DFT results

AlAg (Pmma, orthorhombic), superlattice with a 1 + 1 repeat by r2SCAN → average nearest-neighbor distance around Al (CN = 12) 2.850 Å
Li2Al3Ag3 (Pmmm, orthorhombic), superlattice with a 1 + 1 repeat by r2SCAN → average nearest-neighbor distance around Al (CN = 12) 2.849 Å
ordered Hf2PtAl0.5Ga0.5 (Pmmm, orthorhombic), superlattice with a 2 + 2 repeat by r2SCAN → average nearest-neighbor distance around Al (CN = 12) 2.948 Å